DFT results

Q: What does DFT-r2SCAN give for CaAu (space group Pnma)?
A: The average net Bader charge per Ca atom is 1.40 e and the average net Bader charge per Au atom is -1.40 e.

Task: estimate the DFT-r2SCAN result for CaPd3Sb (space group Imma).
Answer: average net Bader charge per Ca atom 1.42 e, average net Bader charge per Pd atom -0.49 e and average net Bader charge per Sb atom 0.06 e

Task: estimate the DFT-r2SCAN result for AgCuV2O6 (space group C2/c).
Answer: average net Bader charge per Ag atom 0.80 e, average net Bader charge per Cu atom 0.95 e, average net Bader charge per V atom 2.24 e and average net Bader charge per O atom -1.04 e

Task: estimate the DFT-r2SCAN result for Zr2PtSi2 (space group C2/m).
Answer: average net Bader charge per Zr atom 1.49 e, average net Bader charge per Pt atom -1.79 e and average net Bader charge per Si atom -0.59 e

Q: What does r2SCAN+rVV10 give for BaSr2GeO (space group P4/mmm)?
A: The average net Bader charge per Ba atom is 1.18 e, the average net Bader charge per Sr atom is 1.34 e, the average net Bader charge per Ge atom is -2.33 e and the average net Bader charge per O atom is -1.53 e.

Task: estimate the r2SCAN+rVV10 result for C20H32MnN6O12 (space group P-1).
Answer: average net Bader charge per N atom -1.33 e, average net Bader charge per H atom 0.19 e, average net Bader charge per Mn atom 1.58 e, average net Bader charge per C atom 0.77 e and average net Bader charge per O atom -1.26 e

Task: estimate the DFT-r2SCAN result for LaCu3S3 (space group P-31m).
Answer: average net Bader charge per La atom 1.77 e, average net Bader charge per Cu atom 0.48 e and average net Bader charge per S atom -1.07 e

Task: estimate the DFT-r2SCAN result for Nd2(SO4)3 (space group C2/c).
Answer: average net Bader charge per Nd atom 2.40 e, average net Bader charge per S atom 4.12 e and average net Bader charge per O atom -1.43 e

Q: What does DFT-r2SCAN give for TiFe6Sn6 (space group P6/mmm)?
A: The average net Bader charge per Ti atom is 1.19 e, the average net Bader charge per Fe atom is 0.03 e and the average net Bader charge per Sn atom is -0.22 e.

Task: estimate the DFT-r2SCAN result for Sc2CuZn (space group Fm-3m).
Answer: average net Bader charge per Sc atom 1.48 e, average net Bader charge per Cu atom -1.53 e and average net Bader charge per Zn atom -1.43 e

Task: estimate the DFT-r2SCAN result for Sc3Pt3CuGe2 (space group P-62m).
Answer: average net Bader charge per Sc atom 1.64 e, average net Bader charge per Pt atom -1.16 e, average net Bader charge per Cu atom -0.04 e and average net Bader charge per Ge atom -0.70 e

Q: What does DFT-r2SCAN give for Hf2CuZn3 (space group Pmm2)?
A: The average net Bader charge per Hf atom is 1.41 e, the average net Bader charge per Cu atom is -0.85 e and the average net Bader charge per Zn atom is -0.66 e.

Task: estimate the DFT-r2SCAN result for RuIrZnSn (space group F-43m).
Answer: average net Bader charge per Ru atom -0.43 e, average net Bader charge per Ir atom -1.04 e, average net Bader charge per Zn atom 0.56 e and average net Bader charge per Sn atom 0.90 e

Q: What does DFT-r2SCAN give for Ba3Cu3Si2 (space group R-3m)?
A: The average net Bader charge per Ba atom is 1.11 e, the average net Bader charge per Cu atom is -0.42 e and the average net Bader charge per Si atom is -1.04 e.

Q: What does DFT-r2SCAN give for Sc2PdGa2 (space group P4/mbm)?
A: The average net Bader charge per Sc atom is 1.52 e, the average net Bader charge per Pd atom is -1.14 e and the average net Bader charge per Ga atom is -0.95 e.

Task: estimate the r2SCAN+U+rVV10 result for MnSn2O2Br2 (space group C2/m).
Answer: average net Bader charge per Mn atom 1.41 e, average net Bader charge per Sn atom 1.35 e, average net Bader charge per O atom -1.35 e and average net Bader charge per Br atom -0.71 e